Formula; Space group; System; Method; Result
Al5P3AsSb; R3m, #160; substitutional S on the As site, substitution level 1/4; r²SCAN; "theoretical maximum gap around the Fermi energy 0.300 eV; theoretical occupied-unoccupied gap 0.000 eV"
lead palladium chloride (Pb2PdCl6); P21/c, #14; (001)-oriented surface, slab thickness = 8.1 Å; HISS+SOC; electron affinity (EA) 4.26 eV